[SevenNet-0+D3(BJ) (machine-learned potential)] TeOF2 in Pca21, #29: heat of formation = -1.71 eV atom⁻¹
[PBEsol+D3(BJ)] ordered AuIn0.5Al0.5SSe in C2, #5 (remark: doubtful: it includes the strain energy of another functional's geometry): heat of formation = -0.34 eV atom⁻¹
[MACE-MPA-0+D3(BJ) (machine-learned potential)] Cs2AcLaS3O in Pm: heat of formation = -2.08 eV atom⁻¹
[PBEsol] Zr3Pb4O10 in I4/mmm, #139: heat of formation = -2.29 eV atom⁻¹
[WC] HfSi2C3 in P3m1, #156: heat of formation = -0.09 eV atom⁻¹
[N12] CdNi6V in P4/mmm, #123: heat of formation = -0.12 eV atom⁻¹
[PET-OMat-S (machine-learned potential)] Ga3BP4 in R3m, #160: heat of formation = -0.24 eV atom⁻¹
[HSE06] Hf3TaN in Pm-3m: heat of formation = -0.72 eV atom⁻¹
[optB88-vdW] AgIn4AlSe8 in P-42m: heat of formation = -0.57 eV atom⁻¹
[PBEsol] Nb2TaN3 in P63/mmc, #194: heat of formation = -1.30 eV atom⁻¹
[r2SCAN+rVV10+SOC] PbSnSSe in Cm, #8: heat of formation = -0.52 eV atom⁻¹
[PBEsol] K2MoOF5 in I4mm: heat of formation = -2.64 eV atom⁻¹
[HSE06] Ag2PdY3 in P-3m1, #164: heat of formation = -0.56 eV atom⁻¹
[r2SCAN+D3(BJ)] Zn3Sb6SeS2 in Cm, #8: heat of formation = -0.33 eV atom⁻¹
[vdW-DF] MoHfS2Te2 in P3m1, #156: heat of formation = -0.85 eV atom⁻¹
[PBEsol] post-perovskite MgGeO3: heat of formation = -2.10 eV atom⁻¹ [experiment: MgGeO3 (phase not stated): formation enthalpy -1208.3 kJ/mol (298 K)]
[WC] ordered Sr2OI1.5Br0.5 in Cm, #8: heat of formation = -2.54 eV atom⁻¹
[rev-vdW-DF2] ordered PbS0.2Se0.2Te0.6 in R3m, #160 (remark: doubtful: it includes the strain energy of another functional's geometry): heat of formation = -0.24 eV atom⁻¹
[BEEF-vdW] ScAgCuCd in F-43m: heat of formation = -0.18 eV atom⁻¹
[PET-OMat-S (machine-learned potential)] Rh4V3Ta in I4/mmm, #139: heat of formation = -0.38 eV atom⁻¹
[PET-OMat-S (machine-learned potential)] La2Zn2Al4SiGe in Amm2: heat of formation = -0.45 eV atom⁻¹
[HSE06+D3(BJ)] TaTi3S4Se4 in P3m1: heat of formation = -1.22 eV atom⁻¹
[r²SCAN] Sc4Hf2AlInC2 in I4/mmm: heat of formation = -0.73 eV atom⁻¹
[HSE06] Ti4C3 in R3m, #160 (remark: doubtful: it includes the strain energy of another functional's geometry): heat of formation = -0.90 eV atom⁻¹